Computed values

DFT-PBEsol run on Hf6InN [R-3] finished: volume = 19.1 Å^3/atom
DFT-HSE06 run on Ti3Ta3GeSi2 [P-62m] finished: volume = 15.8 Å^3/atom
DFT-PBEsol run on Ag4Al [I4/m] finished: volume = 16.3 Å^3/atom
r²SCAN+rVV10 run on Pd6Ag5Bi [Cmmm] finished: volume = 16.3 Å^3/atom